DFT results

We ran r2SCAN+U on potassium tetrafluorocobaltate(II) (C2/m) and found that its average second-order on-site IFC of K atoms is 43 N/m, its average second-order on-site IFC of Co atoms is 229 N/m and its average second-order on-site IFC of F atoms is 81 N/m.
When Nb2Ti3C4 (C2/m) is calculated with r2SCAN, the average second-order on-site IFC of Ti atoms is 269 N/m, the average second-order on-site IFC of Nb atoms is 295 N/m and the average second-order on-site IFC of C atoms is 253 N/m.